DFT results

Pt2PuSi2 (space group Cmme) / GGA-PBEsol (remark: not the ground state) / DOS within ~0.4 eV of E_F 1.759 states/eV per atom / near-E_F spin polarization 71.01 % / maximum spin magnetic moment on a single atom 4.932 μB
ZnAu8Hf2 (space group C2/m), point defect Au_Hf^{0}, supercell size: 33 atoms / r²SCAN / DOS within ~0.4 eV of E_F 0.299 states/eV per atom
In5Rh6La (space group Cmmm), point defect V_Rh^{0} (14-fold site), supercell size: 36 atoms / HSE / DOS within ~0.4 eV of E_F 0.297 states/eV per atom
Al3Pt2 (space group P-3m1) / r²SCAN / atomic volume 15.9 Å^3/atom
AlZn2SrSi (space group I4mm), point defect V_Sr^{0}, vs. pure elements, 25 atoms/cell / HSE (remark: doubtful: it includes the strain energy of another functional's geometry) / defect formation enthalpy ΔH_f 3.18 eV
BiSn4In10 (space group I4/m) / PET-MAD-S 1.6 (machine-learned potential) (remark: without LO-TO splitting) / top zone-centre optical mode 121 cm⁻¹
(010)-oriented Au5Pt surface (space group Cmmm), film thickness 17.9 Å / r²SCAN (remark: doubtful: the k-mesh, or the interpolation on it, may be too coarse) / DOS within ~0.2 eV of E_F 0.289 states/eV per atom
C15 Co2Ti, point defect Ta_Co, 1 of 16 replaced / GGA-PBEsol / substitution energy E_sub 0.75 eV
Cd3Se2Te (space group I-4m2), neutral O interstitial, 30-atom cell / r²SCAN / calculated largest energy gap near the Fermi level 0.776 eV / calculated electronic gap between occupied and empty levels 0.776 eV
ReWSSe3 (space group Pmn2_1) / HSE03+SOC / calculated band gap 0.00 eV
NiAuAgIn2 (space group P3m1), neutral In vacancy (next to 3 Ag, 3 Au, 3 In and 2 Ni), 30-atom cell, from the pure elements / r²SCAN (remark: doubtful) / defect formation enthalpy ΔH_f 1.21 eV
CoPdGe4 (space group R-3m) / r²SCAN / unit cell dimension a 3.974 Å / cell length c 21.46 Å